{"compound": "Ruddlesden-Popper Ba4Ti3O10", "system": "(001) film at 0% biaxial strain, space group Fmm2", "method": "r2SCAN+rVV10", "remark": "not checked against measurements", "ΔE_strain relative to the unstrained structure [meV per formula unit]": 0.5, "in-plane stress (σxx + σyy)/2 (tensile positive) [GPa]": 0.0}